{"formula": "hydroxylated α-quartz SiO2(10-10) with 7.6 vicinal silanols nm⁻²", "case": "etch step (*O)Si(OH)3 + H2O(g) → *OH + Si(OH)4(g) (H2O breaking the last Si-O back bond, with a neighbouring group of the surface as the proton's relay; once the site has reacted with 2 H2O), 1.31 nm² surface cell", "xc": "r²SCAN+rVV10", "remark": "charges from the smooth valence density", "Bader charge of the reacting Si atom at the transition state [e]": 3.23}
{"formula": "4H-SiC(11-20) surface covered with H atoms", "case": "reaction AlCH3(g) + H* → AlH(CH3)* (insertion in a surface bond) at a surface Si atom, 1.07 nm² supercell", "xc": "r²SCAN+rVV10", "remark": "charges from the smooth valence density", "Bader charge of the reacting Si atom at the transition state [e]": 2.00, "Bader charge of the reacting H atom at the transition state [e]": -0.71, "Bader charge of the reacting Al atom at the transition state [e]": 1.48}